Calculated properties

AsMn2PS6, nanosheet
functional: SCAN
remark: doubtful
E_vac − E_VBM: 5.62 eV

TaWS2Se2 (space group P3m1), +1.5% uniaxial strain along [11-20], other dimensions held
functional: optB88-vdW
density of states within about 0.2 eV of the Fermi energy: 0.436 states/eV per atom